First-principles data

At the WC level, Na3LiH4 (Pm-3m) (remark: doubtful: it includes the strain energy of another functional's geometry) shows an enthalpy of mixing ΔH_mix from the Fm-3m end members LiH and NaH of 42.63 meV/atom.